Simulation summary

| crystal | symmetry | case | method | remark | result |
|---|---|---|---|---|---|
| alpha-quartz silicon dioxide | P3221 | Zr(Si)-K(i) associate, in its lowest form at each charge | DFT (r2SCAN) | depends on the cell's size; not checked against measurements | relaxation volume in charge state +1 with the Fermi level at the valence band maximum 49.4 Å³; relaxation volume for q = +1, EF at the CBM 64.3 Å³; slope of defect formation energy vs. (001) biaxial tensile strain, charge state +1, Fermi level at VBM -221 meV/%; minimum ∂E_form/∂ε over orientations, uniaxial tension along [100] with lateral relaxation, charge state +1, Fermi level at Ev -138 meV/%; max. dE_f/dε over orientations (uniaxial stress ∥ [100], tensile ε > 0, q = +1, EF = E_VBM) -5 meV/% |
| monoclinic hafnium dioxide | - | In(Hf)-Nb(Hf) associate, in its lowest form at each charge | HSEsol | not checked against measurements | relaxation volume in charge state +1 with the Fermi level at the valence band maximum -1.3 Å³; relaxation volume for q = +1, EF at the CBM 0.5 Å³ |
| rutile stannic oxide | P42/mnm | Ta(Sn)-Zn(Sn) associate, in its lowest form at each charge | DD-r²SCAN | not checked against measurements | relaxation volume of the defect with charge 0 0.4 Å³ |
| aluminium nitride | - | Ga(Al)-S(N) associate, in its lowest form at each charge | DFT (r2SCAN) | not checked against measurements | relaxation volume of the defect with charge 0 16.6 Å³; strain derivative of the formation energy in charge state 0 under tensile biaxial strain in the (001) plane -276 meV/%; strain sensitivity of the defect formation energy under [100] uniaxial tensile stress, signed minimum over orientations (q = 0) -104 meV/%; maximum ∂E_form/∂ε over orientations, uniaxial tension along [100] with lateral relaxation, charge state 0 -95 meV/% |
| zinc-blende ZnSe | F-43m | vacancy of Zn, in its lowest form at each charge | HSEsol | not checked against measurements | relaxation volume in charge state -2 with the Fermi level at the valence band maximum -13.7 Å³; relaxation volume for q = -2, EF at the CBM -35.1 Å³; slope of defect formation energy vs. (001) biaxial tensile strain, charge state -2, Fermi level at VBM 47 meV/%; first derivative of the defect formation energy with respect to tensile strain, [110] uniaxial stress, q = -2, Fermi level pinned at the top of the valence band 24 meV/% |
| α-Al2O3 | R-3c | Tc on Al's site, in its lowest form at each charge | hybrid DFT (HSE06) | not checked against measurements | relaxation volume in charge state +1 with the Fermi level at the valence band maximum 6.9 Å³; relaxation volume for q = +1, EF at the CBM 15.2 Å³ |
| wurtzite beryllia | - | F(O)-Li(Be) associate, in its lowest form at each charge | hybrid DFT (HSE06) | not checked against measurements | relaxation volume in charge state +1 with the Fermi level at the valence band maximum 6.6 Å³; relaxation volume for q = +1, EF at the CBM 14.6 Å³; slope of defect formation energy vs. (001) biaxial tensile strain, charge state +1, Fermi level at VBM -146 meV/%; minimum ∂E_form/∂ε over orientations, uniaxial tension along [100] with lateral relaxation, charge state +1, Fermi level at Ev -61 meV/%; max. dE_f/dε over orientations (uniaxial stress ∥ [100], tensile ε > 0, q = +1, EF = E_VBM) -52 meV/% |
| hafnium zirconate | Pc | C(O)-C(O) associate, an ordered alloy, in its lowest form at each charge | hybrid DFT (HSE06) | not checked against measurements | relaxation volume in charge state -2 with the Fermi level at the valence band maximum 6.8 Å³; relaxation volume for q = -2, EF at the CBM 3.3 Å³; slope of defect formation energy vs. (001) biaxial tensile strain, charge state -2, Fermi level at VBM -18 meV/%; first derivative of the defect formation energy with respect to tensile strain, [100] uniaxial stress, q = -2, Fermi level pinned at the top of the valence band -42 meV/% |
| Si2N2O | Cmc21 | interstitial Cu, in the lowest form on its migration path | DFT (PBEsol) | not checked against measurements | relaxation volume of the defect with charge 0 4.2 Å³ |
| elemental silicon | - | C(Si)-Pt(Si) associate, in its lowest form at each charge | DD-r²SCAN | - | relaxation volume of the defect with charge 0 -27.7 Å³; strain derivative of the formation energy in charge state 0 under tensile biaxial strain in the (001) plane 217 meV/%; strain sensitivity of the defect formation energy under [110] uniaxial tensile stress, signed minimum over orientations (q = 0) 35 meV/%; maximum ∂E_form/∂ε over orientations, uniaxial tension along [110] with lateral relaxation, charge state 0 168 meV/% |
| Nb | Im-3m | P on Nb's site | DFT (PBEsol) | this method missed its lab check | trace of the relaxation volume tensor -7.0 Å³ |
| beta-Ga2O3 | C2/m | S on O's site next to a vacancy of O, in the lowest form on its migration path | hybrid DFT (HSE06) | a rival form or path lies close; not checked against measurements | relaxation volume of the defect with charge 0 6.9 Å³ |
| 4H-SiC | P63mc | Mg on Si's site next to interstitial O, in its lowest form at each charge | hybrid DFT (HSE06) | not checked against measurements | relaxation volume in charge state -2 with the Fermi level at the valence band maximum 17.3 Å³; relaxation volume for q = -2, EF at the CBM 16.6 Å³; slope of defect formation energy vs. (001) biaxial tensile strain, charge state -2, Fermi level at VBM -442 meV/%; minimum ∂E_form/∂ε over orientations, uniaxial tension along [100] with lateral relaxation, charge state -2, Fermi level at Ev -266 meV/%; max. dE_f/dε over orientations (uniaxial stress ∥ [100], tensile ε > 0, q = -2, EF = E_VBM) -117 meV/% |
| gallium(III) arsenide | - | S(As)-H(i) associate, in its lowest form at each charge | DD-r²SCAN | - | relaxation volume of the defect with charge 0 3.2 Å³; strain derivative of the formation energy in charge state 0 under tensile biaxial strain in the (001) plane -17 meV/%; strain sensitivity of the defect formation energy under [110] uniaxial tensile stress, signed minimum over orientations (q = 0) -20 meV/%; maximum ∂E_form/∂ε over orientations, uniaxial tension along [110] with lateral relaxation, charge state 0 3 meV/% |
| zircon (ZrSiO4) | - | point defect Mn(i), in the lowest form on its migration path | hybrid DFT (HSE06) | not checked against measurements | relaxation volume of the defect with charge 0 14.5 Å³ |
| alpha-quartz GeO2 | P3121 | interstitial Cr, in the lowest form on its migration path | DFT (PBEsol) | a rival form or path lies close; not checked against measurements | relaxation volume in charge state +3 with the Fermi level at the valence band maximum -2.9 Å³; relaxation volume for q = +3, EF at the CBM 12.1 Å³ |